First-principles data

formula	case	functional	remark	initial-state Ga 1s binding-energy shift (relative to its element's mean in the defect-free film) [eV]	initial-state Ga 1s binding-energy shift (relative to the same atom without the defect) [eV]
low-density a-InGaZnO$_4$ model with ρ = 5.53 g·cm⁻³	Ga atom (bonded to 4 O; 3.28 Å from the defect) at interstitial H (charge -1; as H on metal; nearest metals Zn at 1.6 Å, Zn at 1.7 Å, In at 2.3 Å, Ga at 3.3 Å and Zn at 3.5 Å)	r2SCAN meta-GGA	not checked against measurements; a learned potential made the glass; usually not the lowest form at this charge; without the cell's charged background, about 0.2 eV higher per unit of positive charge; with the core hole its sign may differ	0.25	-0.10